crystal, space group, theory, remark, result, expt.
InTiTaO₆, #14, "r2SCAN, of the electrons alone, at long wavelengths", -, index of refraction 2.242; birefringence 0.099, -
Sb₂O₃, #155, r2SCAN, -, enthalpy of formation -1.3 eV/atom, Sb2O3 (phase not stated): formation enthalpy -708.8 kJ/mol (298 K)
LaPt2Ag3, P6/mmm, r2SCAN, -, enthalpy of formation -0.5 eV/atom, -
MgB₂S₄, #82, r2SCAN, without LO-TO splitting, ω_max(Γ) 693 cm⁻¹, -